Simulation summary

tetragonal Sr$_{2}$CuCrO$_{3}$S (P4/nmm) by r²SCAN → heat of formation -2.29 eV atom⁻¹
orthorhombic Ca$_{3}$Hg (Pnma) by GGA-PBE → heat of formation -0.31 eV atom⁻¹; vs experiment: formation enthalpy -118 kJ/mol, or -0.307 eV/atom (298 K, Knudsen effusion mass spectrometry)
tetragonal MnCoNi (P4/nmm) by r²SCAN → heat of formation -0.13 eV atom⁻¹
orthorhombic RbFe$_{2}$F$_{6}$ (Imma) by GGA-PBE → heat of formation -2.32 eV atom⁻¹
hexagonal ordered Cs$_{0.5}$Li$_{0.5}$OsO$_{3}$ (P6$_{3}$/mmc) by r²SCAN → heat of formation -1.36 eV atom⁻¹
orthorhombic YPtZn$_{2}$ (Pnma) by r²SCAN → heat of formation -0.76 eV atom⁻¹
monoclinic Nd$_{2}$FeOs$_{3}$B$_{4}$ (C2), without spin polarization by GGA-PBE → heat of formation -0.39 eV atom⁻¹
PrMg5Pt4 (Amm2) by r²SCAN → heat of formation -0.75 eV atom⁻¹